Task: estimate the GGA-PBE result for a neutral Ta interstitial in Na2TaNbO6 (R3) (40-atom cell, from the pure elements).
Answer: ΔEf 3.18 eV

Q: What does HSE06@PBE give for a (001) slab of GeSiO4 (#4) (7.1 Å film)?
A: The calculated band gap is 4.59 eV.

Q: What does PBE+D3(BJ) give for Br(Se) (site 3 of 3) in Ta2SSe3 (#156) (1 in 12)?
A: The substitutional energy is -0.56 eV.

Task: estimate the WC result for a (10-10) slab of Hf2ZrC3 (#164) (5.7 Å film).
Answer: work function 3.75 eV